Calculated properties

CH3CH2O adsorbed on Mo(110) precovered with 3.6 PF3 per nm², 1.12 nm² cell; rev-vdW-DF2; shortest O-Mo distance (adsorbate O, surface Mo) 2.14 angstrom; C–H bond length in the adsorbate 1.10 angstrom; C–C bond length in the adsorbate 1.51 angstrom; C–O bond length in the adsorbate 1.47 angstrom